DFT results

Within r2SCAN, an extra Ti atom in amorphous Al3O3N (charge 0, mean over cells) (remark: a learned potential made the glass) is found to have a Bader charge of Ti in the initial state of the migration of 1.29 e, a net magnetic moment (spin) before the hop of 2 μ_B, a shortest interatomic distance to Ti in the initial state of migration of 2.05 Å and an E_strain(IS) of the amorphous host, migration of 7.31 eV.

Ti-site Cr in rutile TiO₂ (P4₂/mnm) (charge +2, atom: Ti with 6 O at 1.84 to 2.22 Å, 3.6 Å from the defect) was studied in r2SCAN, where its ground-state Bader charge of Ti equals 2.32 e and its Bader charge difference Δq of Ti (defective minus pristine crystal) equals -0.02 e.

Within r2SCAN on r2SCAN+rVV10 geometries, a Ti atom (bonded to 4 F, and to O of the surface) of intact adsorbed TiF4 on Ru(0001), with a quarter layer of O in hcp hollows (2×2) (coverage 0.99 per nm²) (remark: a bond of the surface opens) is found to have a Bader charge on Ti in the ground state of 2.34 e, an atoms-in-molecules (AIM) charge on Ti with the core vacancy present and its charge counted of 2.04 e and a screening electrons gained by the adsorbate with the core hole (Bader count, which overstates charge transfer) of 1.10.

Ti migration by the vacancy mechanism in Mo3Al (Pm-3n) (on Mo's site, paired with a vacancy of Mo) was studied in r2SCAN, where its q_Bader(Ti) at the transition state equals 1.06 e, its Ti magnetic moment at the saddle point equals 0 μ_B, its transition-state relaxation volume equals -0.1 Å^3, its shortest Ti–Mo separation in the transition-state geometry equals 2.47 Å and its shortest Ti–Al separation in the transition-state geometry equals 2.69 Å.